Calculated properties

r2SCAN+rVV10 with HSE06 band edges run on orthorhombic PbCl2 (001) with a c-BN (111)B overlayer (remark: this method missed its lab check) finished: conduction offset (film less substrate) = 3.10 eV
r2SCAN+rVV10 with HSE06 band edges run on I4/mmm Ca4P2O(001) on I23 Bi12SiO20(100) (remark: this method missed its lab check) finished: conduction offset (film less substrate) = 0.60 eV
r2SCAN+rVV10 with HSE06 band edges run on monoclinic AlWO4 (20-1) with a cubic PbS (110) overlayer (remark: this method missed its lab check) finished: conduction offset (film less substrate) = -0.12 eV
r2SCAN+rVV10 with HSE06 band edges run on rhombohedral MnTiO3 (01-12) with an orthorhombic Bi2SiO5 (100) overlayer (remark: this method missed its lab check) finished: conduction offset (film less substrate) = -0.76 eV
r2SCAN+rVV10 with HSE06 band edges run on tetragonal Bi2O2Se (101) with a hexagonal YCuO2 (10-10) overlayer finished: conduction offset (film less substrate) = 2.51 eV
r2SCAN+rVV10 with HSE06 band edges run on α-Ge3N4 (10-10) with a cubic PbS (110) overlayer (remark: this method missed its lab check) finished: conduction offset (film less substrate) = -2.81 eV
r2SCAN+rVV10 with HSE06 band edges run on cubic CaS (100) with a cubic PbTe (100) overlayer (remark: this method missed its lab check) finished: conduction offset (film less substrate) = -2.03 eV
r2SCAN+rVV10 with HSE06 band edges run on R-3 Ba2BiSbO6(0001) on Pmn21 Cu2CdGeS4(110) (remark: this method missed its lab check) finished: conduction offset (film less substrate) = 0.44 eV
r2SCAN+rVV10 with HSE06 band edges run on orthorhombic Bi2GeO5 (100) with a cubic AlAs (110) overlayer (remark: this method missed its lab check) finished: conduction offset (film less substrate) = 1.11 eV
r2SCAN+rVV10 with HSE06 band edges run on cubic GaP (110) with a tetragonal Bi2O2Se (103) overlayer (remark: this method missed its lab check) finished: conduction offset (film less substrate) = -1.56 eV
r2SCAN+rVV10 with HSE06 band edges run on Fm-3m PbS(100) on P63/mmc BN(0001) finished: conduction offset (film less substrate) = -2.83 eV
r2SCAN+rVV10 with HSE06 band edges run on R-3m Bi2GeTe4(0001) on P21/c As2S3(010) (remark: this method missed its lab check) finished: conduction offset (film less substrate) = -1.53 eV